{"formula": "amorphous InGaZnO_x (In/Ga/Zn molar ratio 3/1/2)", "case": "Zn atom (bonded to 4 O at 1.91 to 2.02 Å), melt-quench model no. 5, without defects", "xc": "r²SCAN with semicore states", "remark": "such values missed their lab check; a learned potential made the glass", "quadrupole coupling C_Q of ⁶⁷Zn [MHz]": 29.8}
{"formula": "Cl-passivated Si(110)", "case": "reaction SiCl2(g) + Cl* → SiCl3* (insertion in a surface bond) at a surface Si atom, cell cross-section 1.25 nm² parallel to the surface", "xc": "r²SCAN+rVV10", "remark": "includes the strain of a crowded layer", "length of the new Si-Si bond in the product [Å]": 2.56, "length of the new Si-Cl bond in the product [Å]": 2.04}
{"formula": "molybdenum (Mo)", "sg": "Im3̄m", "case": "freestanding 0.73-nm-thick (111)-oriented thin film, 8-atomic-layer slab, ordered N adsorption on the top side at a coverage of 5.8 × 10¹⁴ atoms/cm², conduction along [12̄1] at 300 K", "xc": "PBEsol on rescaled r²SCAN geometries", "remark": "not checked against measurements", "ballistic conductance per width (Fermi level shifted by -0.2 eV) [G₀/nm]": 6.20, "ballistic conductance per width (Fermi level shifted by -0.1 eV) [G₀/nm]": 6.10, "ballistic conductance per width (Fermi level shifted by +0.1 eV) [G₀/nm]": 3.73, "ballistic conductance per width (Fermi level shifted by +0.2 eV) [G₀/nm]": 5.16}
{"formula": "clean (0001) surface of ruthenium", "case": "band of the bend of CH bonded to two C and Ru (mixed with the bend of NH bonded to C and Ru; C-C stretch of CH bonded to two C and Ru; the 4th highest in wavenumber of 7 such; 3 modes per cell) at the reacting site after the step aniline → NHPh* + H* (aniline dissociates at a bond to H), cell covering 1.0 square nanometres", "xc": "r²SCAN+rVV10", "remark": "such values missed their lab check in r2SCAN+rVV10; the product may have lower forms", "harmonic wavenumber (intensity-weighted mean) [cm-1]": 1126, "harmonic wavenumber with D in place of H [cm-1]": 834}